Calculated properties

[the RPA on formation and cohesion (on r2SCAN's orbitals)] Ni2In-type magnesium germanide: formation energy by the RPA = -0.14 eV per atom, cohesive energy by the RPA = 2.34 eV per atom; vs measured: Mg2Ge (Fm-3m): formation enthalpy -115 kJ/mol
[the RPA on formation and cohesion (on r2SCAN's orbitals)] rhombohedral Zr2Mo2C3 (R-3m) (remark: from hcp Zr): formation energy by the RPA = -0.58 eV per atom
[the RPA on formation and cohesion (on r2SCAN's orbitals)] CdInSbTe (R3m): formation energy by the RPA = -0.33 eV per atom, cohesive energy by the RPA = 2.44 eV per atom
[the RPA on formation and cohesion (on r2SCAN's orbitals)] tetragonal NbAuAl2 (P4/mmm): formation energy by the RPA = -0.293 eV per atom, cohesive energy by the RPA = 4.47 eV per atom